compound	symmetry	method	result
Y6GeTe5	C2/m	r²SCAN+rVV10	shortest Y–Ge bond length 2.82 Å; shortest Y–Te bond length 3.06 Å
Ba4SeS3	Cmmm	r²SCAN+rVV10	shortest Ba–S bond length 3.19 Å; shortest Ba–Se bond length 3.26 Å
LiAlO2	I41/amd	DFT-r2SCAN	shortest Al–O bond length 1.88 Å; shortest Li–O bond length 1.94 Å
NpBiN	P4/nmm	DFT-r2SCAN	shortest Np–N bond length 2.29 Å; distance between nearest bismuth atoms 3.18 Å
CuPtBaSb2	P4/nmm	DFT-r2SCAN	shortest Pt–Sb bond length 2.70 Å; shortest Cu–Sb bond length 2.73 Å; shortest Ba–Cu bond length 3.52 Å
Co2ScP2	I4/mmm	DFT-r2SCAN	shortest Co–P bond length 2.19 Å; shortest Sc–P bond length 2.87 Å
RhNi6Zr2	C2/m	DFT-r2SCAN	distance between nearest nickel atoms 2.32 Å; shortest Ni–Rh bond length 2.41 Å; shortest Zr–Ni bond length 2.72 Å
C12H16ClN	P21	r²SCAN+rVV10	shortest H–N bond length 1.05 Å; shortest C–H bond length 1.07 Å; distance between nearest carbon atoms 1.20 Å; shortest H–Cl bond length 2.03 Å
Sc4PdCu2Al	R-3m	DFT-r2SCAN	shortest Sc–Cu bond length 2.75 Å; shortest Sc–Pd bond length 2.77 Å; shortest Sc–Al bond length 2.88 Å
Sc3TiSn2N2	P3m1	DFT-r2SCAN	shortest Ti–N bond length 2.16 Å; shortest Sc–N bond length 2.21 Å; shortest Ti–Sn bond length 2.94 Å; shortest Sc–Sn bond length 3.07 Å
GaBe2CuS4	I-42m	DFT-r2SCAN	shortest Be–S bond length 2.14 Å; shortest Cu–S bond length 2.27 Å; shortest Ga–S bond length 2.27 Å
AlIr2Ta2Sb	I-42d	DFT-r2SCAN	shortest Ta–Ir bond length 2.58 Å; shortest Ir–Al bond length 2.62 Å; shortest Ir–Sb bond length 2.67 Å
C12H12BIN8Pb	P-1	r²SCAN+rVV10	shortest C–H bond length 1.08 Å; shortest C–N bond length 1.32 Å; shortest B–N bond length 1.53 Å; shortest Pb–N bond length 2.40 Å; shortest H–I bond length 3.02 Å
BaSrAg2Sb2	P-3m1	r²SCAN+rVV10	shortest Ag–Sb bond length 2.78 Å; shortest Sr–Ag bond length 3.44 Å; shortest Ba–Sb bond length 3.60 Å
Ga2PdSr	Cmcm	DFT-r2SCAN	shortest Pd–Ga bond length 2.58 Å; shortest Sr–Pd bond length 3.05 Å
NiTlAsO4	R-3	r²SCAN+U	shortest As–O bond length 1.67 Å; shortest Ni–O bond length 2.06 Å; shortest Tl–O bond length 2.89 Å
Cs2RbBAs2	C2/c	r²SCAN+rVV10	shortest B–As bond length 1.87 Å; shortest Cs–B bond length 3.38 Å; shortest Rb–B bond length 3.51 Å
Ir2EuSi2	I4/mmm	DFT-r2SCAN	shortest Ir–Si bond length 2.40 Å; shortest Eu–Si bond length 3.18 Å
Ga2Pd4MgY	P4/mmm	DFT-r2SCAN	shortest Mg–Pd bond length 2.70 Å; shortest Pd–Ga bond length 2.70 Å; shortest Y–Pd bond length 2.85 Å
Nb2PuLiN4	P2/m	DFT-r2SCAN	shortest Nb–N bond length 2.15 Å; shortest Li–N bond length 2.25 Å; shortest Pu–N bond length 2.32 Å
Rb4KAg3F12	I4/mmm	DFT-r2SCAN	shortest Ag–F bond length 2.02 Å; shortest K–F bond length 2.36 Å; shortest Rb–F bond length 3.14 Å
Li4MnFe3(BO3)4	P1	r²SCAN+U	shortest B–O bond length 1.37 Å; shortest Li–O bond length 1.88 Å; shortest Fe–O bond length 1.97 Å; shortest Mn–O bond length 2.06 Å
La6Sb3AsS2	C2/m	r²SCAN+rVV10	shortest La–S bond length 3.04 Å; shortest La–As bond length 3.06 Å; shortest La–Sb bond length 3.19 Å
YK3Sb2Se6	C2/m	r²SCAN+rVV10	shortest Y–Se bond length 2.88 Å; shortest Sb–Se bond length 2.89 Å; shortest K–Se bond length 3.27 Å
GaIn2Pd5	Pbam	DFT-r2SCAN	shortest Pd–Ga bond length 2.57 Å; shortest Pd–In bond length 2.74 Å
Nb3V3Pt2	Pmm2	DFT-r2SCAN	shortest Nb–V bond length 2.49 Å; distance between nearest vanadium atoms 2.49 Å; distance between nearest niobium atoms 2.53 Å; shortest Nb–Pt bond length 2.77 Å; shortest V–Pt bond length 2.77 Å
Al2GaCu	Cmcm	DFT-r2SCAN	shortest Cu–Al bond length 2.51 Å; shortest Cu–Ga bond length 2.54 Å
La2NiSn4	Amm2	DFT-r2SCAN	shortest Ni–Sn bond length 2.51 Å; distance between nearest tin atoms 2.91 Å; shortest La–Sn bond length 3.35 Å
InRh2Ba2	Immm	DFT-r2SCAN	distance between nearest rhodium atoms 2.73 Å; shortest Rh–In bond length 2.76 Å; shortest Ba–Rh bond length 3.25 Å
ZnAuPd14	Amm2	DFT-r2SCAN	distance between nearest palladium atoms 2.73 Å; shortest Pd–Zn bond length 2.74 Å; shortest Pd–Au bond length 2.75 Å
VNpPaO6	P-31c	DFT-r2SCAN	shortest V–O bond length 2.02 Å; shortest Pa–O bond length 2.18 Å; shortest Np–O bond length 2.28 Å
Pt6TiMg5	Immm	DFT-r2SCAN	shortest Ti–Pt bond length 2.67 Å; shortest Mg–Pt bond length 2.71 Å